DFT results

Ge3 Sn1 in I-42d, no. 122, neutral H_i center, 32-atom supercell by HISS => DOS near EF (about ±0.4 eV) 0.133 states/eV per atom
NbWS4 in R3m, neutral W-on-Nb antisite (site 2 of 2), 36-atom cell by r²SCAN => DOS near EF (about ±0.4 eV) 0.324 states/eV per atom
TaMo2CrN2 in P4mm, W substituting for Ta, 1 in 4 by MS0 => DOS near EF (about ±0.4 eV) 0.361 states/eV per atom, spin polarization near the Fermi level 8.44 %, total spin moment per cell 6.798 μ_B, maximum local spin moment 2.108 μ_B
Co3 Ti5 in P63/mcm, no. 193, neutral O_i center, 32-atom supercell by GGA-PBEsol => DOS near EF (about ±0.4 eV) 1.091 states/eV per atom
P1 S2 Sc4 Se1 in Imma, no. 74 by optB88-vdW => DOS near EF (about ±0.4 eV) 0.491 states/eV per atom
C1 N2 Nb3 in R32, no. 155, Sb_Nb center (site 1 of 2), site fraction 1/24 by r2SCAN+SOC => DOS near EF (about ±0.4 eV) 0.355 states/eV per atom
Co1 Fe2 Ni4 in R3m, no. 160, Al_Ni center (site 3 of 4), x_Al = 25% by GGA-PBEsol => DOS near EF (about ±0.4 eV) 1.080 states/eV per atom, spin polarization near the Fermi level -43.97 %, total spin moment per cell 7.896 μ_B, maximum local spin moment 2.539 μ_B
Ga3 Pd2 Y2 in C2/m, no. 12, neutral V_Pd center, 28-atom supercell by r²SCAN => DOS near EF (about ±0.4 eV) 0.555 states/eV per atom
CrPtPdNi in F222, neutral Pd-on-Cr antisite, 32-atom cell by GGA-PBEsol => DOS near EF (about ±0.4 eV) 1.137 states/eV per atom, spin polarization near the Fermi level 4.75 %, total spin moment per cell 3.168 μ_B, maximum local spin moment 2.396 μ_B
Cd1 Mg1 Zr6 in Cmmm, no. 65 by HSE => DOS near EF (about ±0.4 eV) 0.735 states/eV per atom
NbMoS2Se2 in C2/m by r2SCAN+D3(BJ) => DOS near EF (about ±0.4 eV) 0.508 states/eV per atom
Cr2 Mn1 Ti1 in F-43m, no. 216, neutral Cr_Ti center, 32-atom supercell by HSE => DOS near EF (about ±0.4 eV) 0.544 states/eV per atom
C2 Ti3 Zr1 in P-3m1, no. 164 by TM => DOS near EF (about ±0.4 eV) 0.833 states/eV per atom
Ge1 Nb6 Pt1 in Pm-3, no. 200, neutral V_Ge center, 32-atom supercell by r²SCAN => DOS near EF (about ±0.4 eV) 1.051 states/eV per atom
C1 N1 V1 Zr1 in R-3m, no. 166, neutral Vac_C center, 32-atom supercell by v2-sregTM (remark: doubtful: the average over energy may be far from the value at the Fermi level itself, and can even change the other way) => DOS near EF (about ±0.4 eV) 0.466 states/eV per atom
Al4 Ga3 Mg1 Sr2 in C222, no. 21 by GGA-PBEsol => DOS near EF (about ±0.4 eV) 0.285 states/eV per atom
Al8 Mn4 Sc1 in I4/mmm, no. 139, neutral V_Mn center, 26-atom supercell by GGA-PBEsol => DOS near EF (about ±0.4 eV) 0.698 states/eV per atom
Ge2 P1 Ti3 Zr3 in P-62m, no. 189 by r²SCAN => DOS near EF (about ±0.4 eV) 0.429 states/eV per atom
Li3Tl in Fm-3m, Ge substituting for Tl, 1 in 8 by HISS => DOS near EF (about ±0.4 eV) 0.326 states/eV per atom
Bi1 Cu8 In6 Sb3 Sn6 in Pm, no. 6 by HSE => DOS near EF (about ±0.4 eV) 0.313 states/eV per atom
Pt3Ag2 in R-3m, neutral Pt vacancy (next to 6 Ag and 6 Pt), 35-atom cell by r2SCAN+D3(BJ)+SOC => DOS near EF (about ±0.4 eV) 0.745 states/eV per atom
B1 C1 Nb1 in P-6m2, no. 187 by WC => DOS near EF (about ±0.4 eV) 0.361 states/eV per atom
Zr2PdAu3 in P4mm by HSE12s => DOS near EF (about ±0.4 eV) 0.303 states/eV per atom
C2 Hf3 N3 Ti2 in Imm2, no. 44 by optB88-vdW => DOS near EF (about ±0.4 eV) 0.310 states/eV per atom